First-principles data

free-standing (001) slab of tetragonal (P42/nmc) HfO2 with 3 cation layers, symmetry-restricted bare slab, Miller indices for a 3.6 × 3.6 × 5.2 Å cell
functional: r2SCAN+rVV10
remark: not checked against measurements
relative energy of the parent bulk polymorph, referenced to bulk monoclinic P21/c: 127.8 meV per cation

isolated slab with 2 metal-atom layers built from bulk ferroelectric Pca21 Hf0.5Zr0.5O2 in the (111) orientation, spontaneous polarization along c, Hf/Zr/Hf/Zr plane sequence, top and bottom surfaces each with 4 H2O added per 45 Å²
functional: LDA on r2SCAN+rVV10 geometries
remark: not checked against measurements
relative energy of the parent bulk polymorph, referenced to bulk monoclinic P21/c: 43.3 meV per cation

substrate-free ZrO2 film 8 cation layers thick, cut parallel to the (110) plane of the cubic Fm-3m crystal, after adsorption of 2 H2O per 36 Å² on each of the two surfaces
functional: one-shot HSE06 on r2SCAN+rVV10 orbitals and geometries
remark: not checked against measurements
relative energy of the parent bulk polymorph, referenced to bulk monoclinic P21/c: 174.4 meV per cation